Computed values

We ran DFT-PBEsol on Ti2ThO6 (C2/m) and found that its static dielectric constant is 30.9.
When SrLiP (Pnma) is calculated with DFT-PBEsol (remark: doubtful), the static dielectric constant is 19.0.